First-principles data

PBEsol ΔSCF on r²SCAN+rVV10 geometries predicts that a C atom (bonded to 3 C, and to Ti of the surface) of intact adsorbed benzaldehyde on bare TiN(100) (coverage 0.86 per nm²) (remark: not checked against measurements) has a core-level C 1s binding-energy shift (relative to C bonded to 3 C in gaseous benzaldehyde, after adding the adsorbate-free surface's work function) of -2.89 eV.
GGA-PBEsol predicts that the band of the torsion of OH bonded to Ga (the 2nd highest in wavenumber of 4 such; 2 modes per cell) on GaN(0001) with 0.75 ML OH and 0.25 ML H2O on the top-layer Ga atoms (1.0 nm² per periodic cell) (remark: the slab has an unscreened polarization field) has a harmonic wavenumber (intensity-weighted mean) of 591 cm-1.
GGA-PBEsol predicts that CaZrO3 crystallized in a perovskite lattice ((001) epitaxial film at a biaxial misfit strain of +1%, P21/m phase, pseudocubic axes chosen so that a ≤ b) (remark: the same calculation in r2SCAN+rVV10 missed its lab check; r2SCAN+rVV10 missed a lab check of how strain shifts anatase's soft mode) has a soft-mode frequency along a of 116 cm-1, a soft-mode frequency along b of 75 cm-1, a soft-mode frequency along c of 167 cm-1, a soft-mode share of the ionic permittivity along a of 0.22, a soft-mode share of the ionic permittivity along b of 0.71 and a soft-mode share of the ionic permittivity along c of 0.12.
r²SCAN ΔSCF on r²SCAN+rVV10 geometries gives a Cl atom (bonded to Mo, and to 2 Ru of the surface) of intact adsorbed MoCl5 on (0001) face of ruthenium with 25% of its hcp hollows filled by oxygen in a 2×2 superstructure (at a coverage of 0.99/nm²) (remark: its lab check passed, but had no case like this; at best metastable, as a reacted form is lower) a core-level Cl 2p3/2 binding energy (from the Fermi level, calibrated to one measured line) of 198.64 eV.
transition-state theory on HSE06-D3(BJ)//r²SCAN+rVV10 gives the reaction N (adatom) + Sb (top layer) → N (top layer) + Sb (adatom) (an adatom's exchange into the top layer) on clean Si(001)-2×1, with its top layer of Sb (2.36 nm² cell) (remark: not checked against measurements) a log10 of the rate constant of crossing the barrier in s⁻¹ (from an intermediate, 400 °C) of 7.6, a log10 of the rate constant of crossing the barrier in s⁻¹ (from an intermediate, 600 °C) of 8.7, a log10 of the rate constant of crossing the barrier in s⁻¹ (from an intermediate, 800 °C) of 9.5 and a log10 of the rate constant of crossing the barrier in s⁻¹ (from an intermediate, 1000 °C) of 10.0.
binary-encounter-Bethe (BEB) theory on Hartree-Fock orbitals with an ωB97M-V threshold predicts that gaseous SiH2=NH (name: silanimine) (remark: not checked against measurements) has a total electron-impact ionization cross section at 10 eV of 0.0167 Å², a total electron-impact ionization cross section at 12 eV of 0.399 Å², a total electron-impact ionization cross section at 15 eV of 1.15 Å², a total electron-impact ionization cross section at 20 eV of 2.58 Å², a total electron-impact ionization cross section at 30 eV of 4.59 Å² and a total electron-impact ionization cross section at 50 eV of 6.07 Å².
LAK on r²SCAN geometries gives an O atom (bonded to 1 In, 1 Ga and 2 Zn; 3.45 Å from the defect) at an O vacancy holding one H (charge -1; as H on metal; the missing O was bonded to 2 In and 1 Ga; nearest metals In at 1.4 Å, In at 2.1 Å, Ga at 2.7 Å, Ga at 3.2 Å and Zn at 3.2 Å) in amorphous InGaZnO4 of low density (5.53 g/cm³) (remark: such values missed their lab check; a learned potential made the glass; it may ionize in a larger cell; metals trap two of the electrons, and in HSE06 such forms are almost never as stable as charge +1) a quadrupole coupling C_Q of ¹⁷O of 3.08 MHz.
r²SCAN-D4/SMD//B3LYP-D4 gives the aqueous oxidation of the Si-Ge bond of Si(SiH3)2(OH)-GeH3 (a cluster model of SiGe) by H2O2 (3 further explicit waters, etchant at 1 mol/L, multistep oxidation) (remark: this method missed its lab check; ωB97M-V's barriers for Ge and SiGe are far above those from measured etch rates) a Gibbs energy barrier at 25 °C (largest rise from the reactants or any minimum reached first) of 63.5 kJ/mol and a log10 of the Eyring rate per bond in s⁻¹ (25 °C, 1 mol/L of etchant) of 1.7.
PBEsol ΔSCF on r²SCAN+rVV10 geometries predicts that a Br atom (bonded to Hf of the surface; accepting an H bond from O) of reacted HBr (split into Br (on Hf) and H (on O)) on bare (001) surface of monoclinic HfO2 (at a coverage of 0.95/nm²) (remark: not checked against measurements; the surface is metastable, as it has a lower form; other products may be lower) has a core-level Br 3d5/2 binding-energy shift (relative to Br bonded to H in gaseous HBr) of -2.61 eV.
r²SCAN predicts that vanadium (V, which isn't a vacancy) on Si's site in GeSi3 (P-4m2) (an ordered alloy, on the 2g site with 2 Si + 2 Ge neighbours at a mean 2.38 Å) has a distance from the V atom to its nearest neighbour, Si (charge 0) of 2.45 Å, a displacement of the V atom from the lattice site (charge 0) of 0.00 Å, a distance from the V atom to its nearest neighbour, Si (charge -1) of 2.44 Å and a displacement of the V atom from the lattice site (charge -1) of 0.01 Å.
r²SCAN ΔSCF on r²SCAN+rVV10 geometries predicts that a Cl atom (bonded to 3 Ir of the surface) of reacted ClF3 (split into Cl (on Ir) and 3 × F (on Ir)) on (111) surface of iridium with 25% of its fcc hollows occupied by oxygen in a 2×2 superstructure (at a coverage of 0.98/nm²) (remark: its lab check passed, but had no case like this; other products may be lower) has a core-level Cl 2p3/2 binding energy (from the Fermi level, calibrated to one measured line) of 198.01 eV.
HISS gives O vacancy in amorphous In–Ga–Zn–O with a cation ratio In:Ga:Zn of 10:1:1 (averaged across sites) (remark: a learned potential made the glass; leaves out levels buried in the valence band, so may be too shallow; some of its traps are shallow in r2SCAN, and may ionise in a larger cell) a filled Kohn-Sham defect level relative to the conduction band minimum (charge 0) of -1.32 eV.